Simulation summary

Calculations on orthorhombic V2SeS (Pmmn, orthorhombic) ((010)-plane biaxial strain: -0.8%) with PBEsol yield a density of states within about 0.2 eV of the Fermi energy of 0.847 states/eV per atom, an E_strained − E_unstrained of 1.341 meV atom⁻¹ and a mean biaxial stress (tension positive) of -1.857 GPa. Calculations on monoclinic ZrPt3Si3Ge (Pm, monoclinic) ((001)-plane biaxial strain: +2%) with PBEsol yield a density of states within about 0.2 eV of the Fermi energy of 0.392 states/eV per atom, an E_strained − E_unstrained of 7.024 meV atom⁻¹ and a mean biaxial stress (tension positive) of 3.616 GPa. With AM05, we obtain for face-centered cubic palladium a density of states within about 0.2 eV of the Fermi energy of 2.150 states/eV per atom and an average v_F of 2.899 10⁵ m/s. Calculations on orthorhombic IrGe (Pnma, orthorhombic) ((001)-plane biaxial strain: -1%) with PBEsol yield a density of states within about 0.2 eV of the Fermi energy of 0.558 states/eV per atom, an E_strained − E_unstrained of 3.127 meV atom⁻¹ and a mean biaxial stress (tension positive) of -2.889 GPa. Calculations on trigonal CrVBi2 (P-3m1, trigonal) (under biaxial strain of +1.6% in the (0001) plane, other dimensions fixed) with PBEsol yield a density of states within about 0.2 eV of the Fermi energy of 0.957 states/eV per atom, a spin polarization near E_F of 63.86 %, a maximum site-projected spin moment of 3.052 μ_B, an E_strained − E_unstrained of 5.028 meV atom⁻¹ and a mean biaxial stress (tension positive) of 2.426 GPa. Calculations on Al2NAs (P-4m2) with PBEsol yield a density of states within about 0.2 eV of the Fermi energy of 0.249 states/eV per atom and an average v_F of 5.268 10⁵ m/s. With PBEsol, we obtain for hexagonal LaPd2Ga3 (P6/mmm, hexagonal) (under biaxial strain of +2.4% in the (10-10) plane, other dimensions fixed) a density of states within about 0.2 eV of the Fermi energy of 0.413 states/eV per atom, an E_strained − E_unstrained of 16.96 meV atom⁻¹ and a mean biaxial stress (tension positive) of 5.883 GPa. With PBEsol, we obtain for tetragonal Cu3Te2 (P4mm, tetragonal) (under biaxial strain of +4.5% in the (001) plane, other dimensions fixed) a density of states within about 0.2 eV of the Fermi energy of 0.464 states/eV per atom, an E_strained − E_unstrained of 31.68 meV atom⁻¹ and a mean biaxial stress (tension positive) of 5.426 GPa. With r²SCAN, we obtain for orthorhombic Sc3NiC4 (Immm, orthorhombic) a density of states within about 0.2 eV of the Fermi energy of 0.227 states/eV per atom. Calculations on tetragonal copper dialuminide (I4/mmm, tetragonal) (under biaxial strain of +2.4% in the (001) plane, other dimensions fixed) with PBEsol yield a density of states within about 0.2 eV of the Fermi energy of 0.366 states/eV per atom, an average v_F of 11.37 10⁵ m/s, an E_strained − E_unstrained of 11.89 meV atom⁻¹ and a mean biaxial stress (tension positive) of 5.283 GPa. With r²SCAN, we obtain for hexagonal TaWTe4 (P-6m2, hexagonal) a density of states within about 0.2 eV of the Fermi energy of 0.482 states/eV per atom. Calculations on orthorhombic AgInBi2 (Immm, orthorhombic) ((001)-plane biaxial strain: -2%) with PBE yield a density of states within about 0.2 eV of the Fermi energy of 0.473 states/eV per atom, an average v_F of 9.112 10⁵ m/s and a mean biaxial stress (tension positive) of -1.216 GPa. With r²SCAN, we obtain for Cr2Ga (I4/mmm) (on the lattice of Cr2Al) a density of states within about 0.2 eV of the Fermi energy of 0.754 states/eV per atom and an average v_F of 3.129 10⁵ m/s. Calculations on rhombohedral MgFeO3 (R-3, rhombohedral) (+1% uniaxial deformation along [0001]) with LDA yield a density of states within about 0.2 eV of the Fermi energy of 0.557 states/eV per atom, a spin polarization near E_F of -99.99 % and a maximum site-projected spin moment of 1.659 μ_B. Calculations on TiSi (Cmmm) (+3.38% shear strain between [010] and [001]) with PBE yield a density of states within about 0.2 eV of the Fermi energy of 0.543 states/eV per atom and an average v_F of 4.404 10⁵ m/s. Calculations on TiTaRuCo (P4mm) with PBE yield a density of states within about 0.2 eV of the Fermi energy of 0.696 states/eV per atom, an average v_F of 3.106 10⁵ m/s, a spin polarization near E_F of 27.77 %, a maximum site-projected spin moment of 1.304 μ_B, an isotropically averaged Drude plasma energy of 4.165 eV and an unscreened plasma energy in the basal plane of 4.276 eV.